First-principles data

According to LAK on r²SCAN geometries, an O atom (bonded to 1 In, 2 Ga and 1 Zn at 1.82 to 2.40 Å) in InGaZnO₄ quenched into the amorphous state at 3 K ps⁻¹ (defect-free quenched configuration #2) (remark: such values missed their lab check; a learned potential made the glass) has a quadrupole coupling C_Q of ¹⁷O of 3.53 MHz.